Calculated properties

With TASK, we obtain for a substitutional Ag impurity at the Pd site (Ag_Pd) in PdNiCuSn (No. 47) (25% Ag-doped) a density of states within about 0.4 eV of the Fermi energy of 0.413 states/eV per atom.
With OFR2, we obtain for a substitutional Se impurity at the P site (Se_P) (site 3 of 3) in In₆N₂P₃Sb (No. 6) (1 out of 6) a density of states within about 0.4 eV of the Fermi energy of 0.144 states/eV per atom.